Crystal	Space group	System	Method	Remark	Result
Bi3ScO6	P21/c, no. 14	CB electrons	HSE06 with spin–orbit coupling	-	peak relaxation-time-normalized power factor at 300 K 7.7 ×10¹⁰ W/(m K² s); peak relaxation-time-normalized power factor at 600 K 18 ×10¹⁰ W/(m K² s); peak relaxation-time-normalized power factor at 900 K 28 ×10¹⁰ W/(m K² s)
Tl2SnCl6	Fm-3m	holes	r2SCAN with spin–orbit coupling	-	peak relaxation-time-normalized power factor at 300 K 41 ×10¹⁰ W/(m K² s); peak relaxation-time-normalized power factor at 600 K 64 ×10¹⁰ W/(m K² s); peak relaxation-time-normalized power factor at 900 K 69 ×10¹⁰ W/(m K² s)
AlAsO4	I-4, no. 82	holes	r2SCAN with spin–orbit coupling	The holes are so heavy that they may hop rather than move in bands, which the calculation assumes	peak relaxation-time-normalized power factor at 300 K 15 ×10¹⁰ W/(m K² s); peak relaxation-time-normalized power factor at 600 K 13 ×10¹⁰ W/(m K² s); peak relaxation-time-normalized power factor at 900 K 12 ×10¹⁰ W/(m K² s)
Cu2CdSnSe2S2	Fmm2, no. 42	CB electrons	r2SCAN with spin–orbit coupling	The undoped crystal's own electrons and holes change the coefficient by 10 μV/K or more up to 10¹⁸ per cm³ at 600 K and up to 10¹⁹ at 900 K, and the second set's often at heavier doping and lower temperature too. Those values hang on the gap, and on giving electrons and holes the same relaxation time. r2SCAN usually makes a gap too narrow. HSE06 gives these bands a gap of 0.82 eV	peak relaxation-time-normalized power factor at 300 K 0.98 ×10¹⁰ W/(m K² s); peak relaxation-time-normalized power factor at 600 K 4.9 ×10¹⁰ W/(m K² s); peak relaxation-time-normalized power factor at 900 K 12 ×10¹⁰ W/(m K² s)
LiNbO2	R3m, no. 160	CB electrons	r2SCAN with spin–orbit coupling	-	peak relaxation-time-normalized power factor at 300 K 22 ×10¹⁰ W/(m K² s); peak relaxation-time-normalized power factor at 600 K 48 ×10¹⁰ W/(m K² s); peak relaxation-time-normalized power factor at 900 K 70 ×10¹⁰ W/(m K² s)
RbC2N7O6	P-1, no. 2	CB electrons	HSE06 with spin–orbit coupling	The electrons are so heavy that they may hop rather than move in bands, which the calculation assumes	peak relaxation-time-normalized power factor at 300 K 3.1 ×10¹⁰ W/(m K² s); peak relaxation-time-normalized power factor at 600 K 3.4 ×10¹⁰ W/(m K² s); peak relaxation-time-normalized power factor at 900 K 3.7 ×10¹⁰ W/(m K² s)
pekovite (SrSi2B2O8)	-	CB electrons	r2SCAN with spin–orbit coupling	-	peak relaxation-time-normalized power factor at 300 K 3.0 ×10¹⁰ W/(m K² s); peak relaxation-time-normalized power factor at 600 K 8.2 ×10¹⁰ W/(m K² s); peak relaxation-time-normalized power factor at 900 K 15 ×10¹⁰ W/(m K² s)
Sr3Mg2Cu2Sb4	P-3m1, no. 164	CB electrons	HSE06 with spin–orbit coupling	-	(PF/τ)_max (300 K, abs(S) ≥ 100 μV/K) 12 ×10¹⁰ W/(m K² s)
AlGeSe	R-3m, no. 166	holes	r2SCAN with spin–orbit coupling	The undoped crystal's own electrons and holes change the coefficient by 10 μV/K or more up to 10¹⁸ per cm³ at 900 K, and the second set's often at heavier doping and lower temperature too. Those values hang on the gap, and on giving electrons and holes the same relaxation time. r2SCAN usually makes a gap too narrow. HSE06 gives these bands a gap of 1.27 eV	peak relaxation-time-normalized power factor at 300 K 4.3 ×10¹⁰ W/(m K² s); peak relaxation-time-normalized power factor at 600 K 12 ×10¹⁰ W/(m K² s); peak relaxation-time-normalized power factor at 900 K 21 ×10¹⁰ W/(m K² s)
Ba3SiS5	I4/mcm, no. 140	CB electrons	HSE06 with spin–orbit coupling	-	(PF/τ)_max (300 K, abs(S) ≥ 100 μV/K) 5.9 ×10¹⁰ W/(m K² s)
BaSrOTe	P4/nmm, no. 129	holes	r2SCAN with spin–orbit coupling	-	peak relaxation-time-normalized power factor at 300 K 24 ×10¹⁰ W/(m K² s); peak relaxation-time-normalized power factor at 600 K 55 ×10¹⁰ W/(m K² s); peak relaxation-time-normalized power factor at 900 K 78 ×10¹⁰ W/(m K² s)
BiSbF8	P21/m, no. 11	holes	HSE06 with spin–orbit coupling	-	peak relaxation-time-normalized power factor at 300 K 9.7 ×10¹⁰ W/(m K² s); peak relaxation-time-normalized power factor at 600 K 17 ×10¹⁰ W/(m K² s); peak relaxation-time-normalized power factor at 900 K 21 ×10¹⁰ W/(m K² s)
SrMgGe	Pnma, no. 62	holes	HSE06 with spin–orbit coupling	-	peak relaxation-time-normalized power factor at 300 K 5.5 ×10¹⁰ W/(m K² s); peak relaxation-time-normalized power factor at 600 K 18 ×10¹⁰ W/(m K² s); peak relaxation-time-normalized power factor at 900 K 33 ×10¹⁰ W/(m K² s)
Be2(BO3)F	R-3c, no. 167	holes	r2SCAN with spin–orbit coupling	-	peak relaxation-time-normalized power factor at 300 K 13 ×10¹⁰ W/(m K² s); peak relaxation-time-normalized power factor at 600 K 32 ×10¹⁰ W/(m K² s); peak relaxation-time-normalized power factor at 900 K 44 ×10¹⁰ W/(m K² s)
LiDyS2	R-3m, no. 166	CB electrons	hybrid DFT (HSE06)	-	peak relaxation-time-normalized power factor at 300 K 11 ×10¹⁰ W/(m K² s); peak relaxation-time-normalized power factor at 600 K 31 ×10¹⁰ W/(m K² s); peak relaxation-time-normalized power factor at 900 K 55 ×10¹⁰ W/(m K² s)
ScPSe2S2	P-1	electrons	r2SCAN with spin–orbit coupling	-	peak relaxation-time-normalized power factor at 300 K 7.7 ×10¹⁰ W/(m K² s); peak relaxation-time-normalized power factor at 600 K 15 ×10¹⁰ W/(m K² s); peak relaxation-time-normalized power factor at 900 K 21 ×10¹⁰ W/(m K² s)